Simulation summary

formula  space group  case  method  result
rhombohedral Li2MnTa3O8  R3m  under uniaxial strain of +3% in the [0001] direction, other dimensions fixed  PBEsol  mean distance to the closest neighbouring atom 2.018 Å; distance from tantalum to the closest atom in its first coordination shell 2.029 Å; longest Ta–neighbour distance in the first coordination sphere 2.147 Å
monoclinic TiTa3Nb2C3  Cm  ε_biax = +2% in the (001) plane, all other strains zero  r2SCAN  mean distance to the closest neighbouring atom 2.176 Å; distance from tantalum to the closest atom in its first coordination shell 2.163 Å; longest Ta–neighbour distance in the first coordination sphere 2.232 Å
monoclinic ScGaSi2O7  C2  lattice fixed to that of ScInSi2O7  PBEsol  mean distance to the closest neighbouring atom 1.731 Å; average Ga-site bond length (6 nearest neighbors) 2.073 Å
tetragonal ordered In0.5Ga0.5Se  P4/mmm  ε_biax = +4.5% in the (001) plane, all other strains zero  PBEsol  mean distance to the closest neighbouring atom 2.831 Å; distance from selenium to the closest atom in its first coordination shell 2.831 Å; longest Se–neighbour distance in the first coordination sphere 2.936 Å